First-principles data

vdW-DF-C09 predicts that the point defect Hf_{Sc} in Sc3Ir2Ga3 (P31m) (1 in every 9 substituted) has a density of states within about 0.4 eV of the Fermi level of 0.579 states/eV per atom. PBEsol predicts that Rh3Ru5 (P2/m) has a density of states within about 0.4 eV of the Fermi level of 1.034 states/eV per atom. optPBE-vdW predicts that Ba4GaO (Pmn21) has a density of states within about 0.4 eV of the Fermi level of 0.965 states/eV per atom. BLYP gives Zr2TaWSi2 (Pmn2_1) a density of states within about 0.4 eV of the Fermi level of 0.326 states/eV per atom. r2SCAN+D3(BJ) predicts that TaSn4S5Se5 (Cm) has a density of states within about 0.4 eV of the Fermi level of 0.127 states/eV per atom. LDA predicts that A15 Mo3Ir has a density of states within about 0.4 eV of the Fermi level of 1.063 states/eV per atom. r2SCAN predicts that the point defect Ag_{Pd} (next to 6 Cu and 8 Pd) in Pd7Cu4Ga (P-3m1) (1 in every 21 substituted) (remark: doubtful: the average over energy may be far from the value at the Fermi level itself, and can even change the other way) has a density of states within about 0.4 eV of the Fermi level of 0.468 states/eV per atom. vdW-DF2 predicts that Y2Co3Ge (P6_3/mmc) has a density of states within about 0.4 eV of the Fermi level of 1.172 states/eV per atom. r2SCAN predicts that Au4In5Sn3 (I-42m) has a density of states within about 0.4 eV of the Fermi level of 0.314 states/eV per atom. r2SCAN+SOC predicts that the point defect V_{Y}^0 (site 2 of 2) in CaY2HfP4 (P2/m) (cell size N_atoms = 32) has a density of states within about 0.4 eV of the Fermi level of 0.342 states/eV per atom. rVV10 predicts that the point defect Cl_{I} in ZrIBr2 (Ama2) (1 in every 8 substituted) has a density of states within about 0.4 eV of the Fermi level of 0.641 states/eV per atom. HSE06 gives the point defect Sc_{Sr} (site 3 of 4) in Sr7Ca3 (C2/m) (x_Sc = 2.86%) a density of states within about 0.4 eV of the Fermi level of 1.008 states/eV per atom.